Computed values

RPBE + a wind-force scattering model predicts that the jump of one solute Ta atom into a neighboring Ru vacancy in Ru in P63/mmc (2.7 Å jump with fractional vector 1, 1, 0) (remark: the same calculation in r2SCAN missed its lab check; its sign is often wrong in transition metals) has a wind effective valence times resistivity, K, with the current parallel to the atomic jump (negative sign for a wind force along the electron flow) of 104 μΩ·cm.
ωB97M-V//ωB97X-D3(BJ) predicts that the gas-phase dissociation BCl(PH3)⁻ (rearranged) → B(PH3)⁻ + Cl (remark: not checked against measurements) has a reaction energy for dissociation at 0 K of 7.25 eV.
r2SCAN+rVV10 gives dichlorobis(cyclopentadienyl)hafnium adsorbed on a-SiO2 with a surface OH coverage of 4.1 per nm² (supercell area of 1.45 nm²) (remark: one patch of a glass that a learned potential made; the reference surface relaxed to a lower form; the slab has a lower form) a dipole moment change per cell upon adsorption (positive end outward = positive) of 0.12 e Å, a vibrational zero-point term in the adsorption energy of 0.03 eV and an entropy of adsorption in the harmonic approximation at 250 °C and 1 bar of -201 J/(mol K).
PBEsol (partly with r2SCAN force constants) + T-matrix and Boltzmann transport gives the H_i defect in α-Al2O3 in No. 167 (q = +1, without phonon-carrier scattering, orientational average) (remark: the same calculation in r2SCAN missed its lab check on dopants that give free carriers; the defect's scattering is probably a little low) a κph (T = 300 K, n_def = 1 × 10¹⁷ cm⁻³) of 36.5 W m⁻¹ K⁻¹, a lattice thermal conductivity at 300 K for a defect concentration of 1 × 10¹⁸ cm⁻³ of 36.4 W m⁻¹ K⁻¹, a lattice thermal conductivity at 300 K for a defect concentration of 1 × 10¹⁹ cm⁻³ of 36.1 W m⁻¹ K⁻¹, a κ_latt(300 K) at a defect concentration of 1×10²⁰ cm⁻³ of 33.7 W m⁻¹ K⁻¹ and a kL (300 K, defect conc. 1e21 cm⁻³) of 24.1 W m⁻¹ K⁻¹.
scalar-relativistic LDA predicts that the rubidium–thallium neutral-atom pair in isolation (lowest electronic state found, relative to the separated-atom limit) (remark: not checked against measurements) has an interaction energy ΔE_int at 0.8 Å of 681.1 eV, an interaction energy ΔE_int at 0.9 Å of 420.5 eV and an interaction energy ΔE_int at 1 Å of 265.5 eV.
a collision-limit estimate on CCSD(T)//PBE0-D3(BJ) gives the gas-phase reaction Ti(NMe2)3(OMe) → Ti(NMe2)3 + OMe (remark: not checked against measurements) an upper limit of log10 k∞ (k∞ in s⁻¹) at 200 °C of -32.2, an upper limit of log10 k∞ (k∞ in s⁻¹) at 300 °C of -23.4 and an upper limit of log10 k∞ (k∞ in s⁻¹) at 400 °C of -17.2.
HSE predicts that interstitial Ta in diamond-cubic Ge in Fd-3m (remark: an unsure finite-size correction; a lower state may be missing; a charge may not be stable; this method missed its lab check on levels) has an emission FWHM at 300 K for electron capture in charge state +2 of 0.15 eV.
detailed balance with unit sticking on rev-vdW-DF2 gives the Si-terminated MoSi2(10-11) slab (hexagonal bulk structure) with CH3NCH2 adsorbed (remark: this method missed its lab check on binding energies) a log10 of the rate constant for desorption in s⁻¹ at 200 °C of -1.7, a log10 of the rate constant for desorption in s⁻¹ at 300 °C of 1.8 and a log10 of the rate constant for desorption in s⁻¹ at 400 °C of 4.2.
HSE06-D3(BJ)//r2SCAN+rVV10 gives the ligand transfer O* + Hhfac → O-H* + hfac*, which hands hfac to a top Hf atom (originally bonded to 5 O) on bare amorphous HfO2 (1.19 nm² cell) (remark: not checked against measurements; one patch of a glass that a learned potential made) an initial-state adsorption energy E_ads (negative values indicate binding) of -1.59 eV and an energy of the product relative to the separated reactants of -3.19 eV.
rev-vdW-DF2//r2SCAN+rVV10 gives 3-hexyne adsorbed on amorphous Si2N2O with 1.7 NH2, 3.4 OH and 3.4 NH per nm² (undissociated, 0.85 molecules/nm²) (remark: not checked against measurements; one small patch, and a learned potential made the glass; the surface is metastable, as it has a lower form) a ΔE_ads (negative means binding) of -0.66 eV.
CCSD(T)//PBE0-D3(BJ) gives the gas-phase reaction [Cu(NMe2)]2 → 2 Cu(NMe2) (remark: not checked against measurements) a ΔH_diss at 298 K of 268.7 kJ/mol.
r²SCAN predicts that cleavage along the (211) plane of MgO in No. 225 (remark: this method missed its lab check; leaves out plastic flow and lattice trapping) has an ideally brittle (Griffith) mode I toughness, minimised over crack front orientation of 1.24 MPa m^0.5 and a Griffith K_Ic for the toughest crack-front direction of 1.26 MPa m^0.5.
r²SCAN predicts that an O atom (bonded to 2 In, 1 Ga and 1 Zn; 2.97 Å from the defect) at an O vacancy holding one H (charge -1; as H on metal; the missing O was bonded to 3 In and 1 Zn; nearest metals Ga at 1.6 Å, In at 1.7 Å, In at 2.4 Å, Zn at 3.0 Å and In at 3.6 Å) in amorphous In-Ga-Zn-O (In:Ga:Zn = 2:1:1) (remark: such values missed their lab check; a learned potential made the glass; metals trap two of the electrons, and in HSE06 such forms are almost never as stable as charge +1; the sign means little, as η is near 1) has an oxygen-17 quadrupolar coupling C_Q of 1.70 MHz and a quadrupolar asymmetry of 0.98.
RPBE//r2SCAN+rVV10 gives the reaction O(surface) + F2(g) → 2 F(surface) + 1/2 O2(g) on initially bare a-InGaZnO4 after replacement of 6.0 O/nm² with F (2 F per O replaced) (cell area 1.16 nm²) (remark: not checked against measurements; one patch of a glass that a learned potential made) an average reaction energy from zero to this coverage of -4.24 eV.
r2SCAN+rVV10 predicts that the Mn_i defect in 2H-MoS2 in No. 194 (remark: this charge state isn't settled) has a Q_Bader(Mn), q = 0 of 0.97 e.
ωB97M-V//ωB97X-D3(BJ) gives the gas-phase ion-pair formation e⁻ + GeCpCl3 → GeCpCl2⁺ + Cl⁻ + e⁻ (remark: not checked against measurements) a thermochemical threshold at 0 K of 7.46 eV.
LAK + Landauer transport predicts that the asymmetric 46.4° grain boundary (12 -11 5)/(16 -3 -5) (Σ29) in fcc Rh (remark: the same calculation in r2SCAN missed its lab check) has a specific resistance of 0.406 fΩ m², an electron reflection coefficient R (mean), (12 -11 5) side incidence of 47.6 %, an electron reflection coefficient R (mean), (16 -3 -5) side incidence of 49.8 % and a conductance per area from the Landauer formula of 1.199 ×10¹⁵ S/m².
scalar-relativistic Hartree-Fock gives the lead–bismuth neutral-atom pair in isolation (lowest electronic state found, relative to the separated-atom limit) (remark: not checked against measurements) an interaction energy ΔE_int at 1 Å of 464.3 eV and an interaction energy ΔE_int at 1.1 Å of 298.2 eV.
optB88-vdW on rev-vdW-DF2 geometries predicts that an ordered monolayer of the phosphonic acid C8H19O3P (R-PO(OH)2 → RPO3* + H2, R = octyl) on clean Cu(111) (coverage 3.64 molecules nm⁻², 1 per surface cell) (remark: not checked against measurements; noisy by about 0.05 eV) has a work function of the bare surface of 5.08 eV.
GGA-PBEsol gives asymmetric coincidence-site-lattice GB in bcc Mo, Σ = 75, 52.2°, (3 -4 0)/(2 -11 10), with O interstitial (site no. 3 of 142 in order of increasing energy from a machine-learning potential, 0.67 solutes per nm²) (remark: not checked against measurements) an E_seg relative to the most stable site in bulk Mo (negative if bound) of -2.70 eV.
r2SCAN-D4//ωB97X-D3(BJ) predicts that the dissociative attachment process e + CH2(SiH3)2 → H⁻ + SiH3CH2SiH2 in the gas phase (parent molecule: 1,3-disilapropane) (remark: not checked against measurements) has a thermochemical threshold at 0 K of 3.02 eV.
scalar-relativistic CCSD(T) predicts that the tin–xenon neutral-atom pair in isolation (lowest electronic state found, relative to the separated-atom limit) (remark: not checked against measurements) has an interaction energy ΔE_int at 2.4 Å of 2.023 eV, an interaction energy ΔE_int at 2.6 Å of 0.900 eV, an interaction energy ΔE_int at 2.8 Å of 0.345 eV, an interaction energy ΔE_int at 3 Å of 0.082 eV and an interaction energy ΔE_int at 3.25 Å of -0.048 eV.
r2SCAN+rVV10 predicts that wurtzite Al0.75Sc0.25N with 2.08% Mg on the cation sublattice and 2.08% O on the anion sublattice (zero pressure, single Al35Sc12MgN47O SQS realization, lowest switching path found with all atoms free to move independently, 48 f.u.) has a transition-state cell volume normalized per cation site of 22.70 Å^3, a (c/a)_TS of 1.532 and a computed Eg (at the transition state) of 2.97 eV.
rev-vdW-DF2//r2SCAN+rVV10 predicts that the reaction [C2H3O2]* + Ru(tmm)(CO)3 → [C2H3O2]Ru(tmm)(CO)2* + CO (Ru(tmm)(CO)3 = tricarbonyl(trimethylenemethane)ruthenium) at a full inhibitor layer of acetic acid (bound by AcOH + OH* → C2H3O2* + H2O; 5.7 per nm²), less one molecule per cell, on wurtzite-structure (B4) CoO(0001) with 5.7 bridging OH per nm², standing in for the native oxide of cobalt (supercell area of 1.40 nm²) (remark: not checked against measurements; an unconfirmed saddle; this method nearly closes the oxide's gap) has a transition-state energy relative to the separated reactants of 2.25 eV and a barrier height measured from the adsorbed state of 2.83 eV.